Computed values

Cd3ZnSe4 in I-42m was studied in HSE06 hybrid DFT, where its calculated minimum direct energy gap equals 1.630 eV.

AlCd2LiS4 in I-42m was studied in GGA-PBEsol, where its lowest Γ-point phonon frequency excluding acoustic modes (imaginary reported as negative) equals 65.00 cm-1, its mean high-frequency relative permittivity equals 5.226, its zero-frequency electronic refractive index (directional average) equals 2.286 and its birefringence Δn (ne − no) equals 0.017.

Ti2Zr2AsSb in I4mm was studied in GGA-PBEsol, where its incompressibility equals 136 GPa.

Within GGA-PBEsol, Ga2Rh2Ge in P-3m1 is found to have a C33 of 234.1 GPa, a C44 of 48.70 GPa, an orientationally averaged unscreened plasma frequency of 5.629 eV, a Drude plasma frequency for light polarized in the basal plane of 6.009 eV, a c-axis Drude plasma frequency of 4.779 eV and a product of resistivity and electron mean free path, averaged over directions of 9.747 10⁻¹⁶ Ω m².